Calculated properties

third intermediate in the aqueous cleavage of the Si-N bond of Si(NHSiH3)2(OH)-NHSiH3 (a cluster model of silicon nitride) by NH2OH (by its O), 3 further explicit waters, etchant at 1 mol/L, associative path; at this point: adduct / B3LYP-D4/C-PCM / length of the Si–N bond to the leaving group: 2.013 Å